hexagonal ReHf2B6 in P6/mmm, No. 191 by DFT-r2SCAN → formation energy -0.65 eV/atom
orthorhombic Co2Y3 in Pnnm, No. 58 by DFT-r2SCAN → formation energy -0.04 eV/atom
tetragonal CuY2O2Se2 in P-4m2, No. 115 by DFT-PBE → formation energy -2.19 eV/atom
Cs2HgPtF6 in Fm-3m by DFT-r2SCAN → formation energy -2.10 eV/atom
tetragonal PdTl2KBr5 in P4/mmm, No. 123 by r²SCAN+rVV10 → formation energy -0.96 eV/atom
TiMn6Ge6 in Immm by DFT-PBE → formation energy -0.22 eV/atom
tetragonal GeReO4 in I41md, No. 109 by DFT-r2SCAN → formation energy -1.61 eV/atom
orthorhombic Cu2Li4S3 in Fmmm, No. 69 by r²SCAN+rVV10 → formation energy -1.04 eV/atom